Calculated properties

| Crystal | System | Functional | Remark | net growth per cycle (GPC) of Ni at 200 °C [atoms/nm²] | net growth per cycle (GPC) of Si at 200 °C [atoms/nm²] |
|---|---|---|---|---|---|
| thermal ALD of Ni2Si on Ni-terminated δ-Ni2Si(100) (axes b < a < c) from NiCp(NO), then SiCl4, then H2 | doses: 10 Pa for 2 s then 100 Pa for 10 s then 100 Pa for 10 s, with 5 s purges | a mean-field microkinetic model on r²SCAN+rVV10//rev-vdW-DF2 (worse than guessing on published processes) | this model missed its lab check; the precursor already loosens a ligand as it lands; the model has no sink for the precursor's carbon, so any that stays limits growth; self-limited growth | 2.8 | 1.2 |